DFT results

According to the RPA on formation and cohesion (on PBEsol's orbitals), LiPd$_2$Cu [P4/mmm] has a cohesive energy in the random-phase approximation of 3.24 eV atom⁻¹ and a RPA formation energy of -0.30 eV atom⁻¹. At the r2SCAN+rVV10 level, BaMgSn [P4/nmm] shows a magnetic moment of 0.00 μ_B/atom. At the r2SCAN meta-GGA level, orthorhombic perovskite CaVO$_3$ shows an enthalpy of formation of -3.02 eV atom⁻¹. According to r2SCAN meta-GGA, Zr$_6$Ti$_7$B$_{16}$ [Immm] has a largest atomic magnetic moment of 0.13 μ_B, a saturation magnetisation μ_0M_s of 0.03 T, a magnitude of the spin polarisation P at the Fermi energy of 12 % and an energy by which FM order is favored over the best competing order of 5 meV per magnetic atom.